With r²SCAN, we obtain for CaIn2SiO6 [Cc, no. 9] (P = 6 GPa) a distance from O to its farthest first-shell neighbor of 2.464 angstrom and a relative change in volume ΔV/V0 of -5.352 %. With r²SCAN, we obtain for Cd2HgSe3 [Imm2, no. 44] a compression modulus of 51 GPa. With GGA-PBEsol, we obtain for Pu2Pt2Ge [P4/mbm] (remark: not the ground state) a density ρ of 15.45 g/cc, a nearest-neighbor distance averaged over all atoms of 2.765 angstrom, an a-axis lattice constant of 7.300 angstrom, a length of lattice vector c of 3.835 angstrom and an average nearest-neighbor distance at the 4-coordinate Ge site of 2.855 angstrom. Calculations on 6H-Ba4Ta2O9 [P6_3/m, no. 176] ([1-100] axis strained uniaxially by -1.2%) with GGA-PBEsol yield an energy relative to the unstrained structure of 0.836 meV atom⁻¹ and a tension-positive uniaxial stress of -1.151 GPa.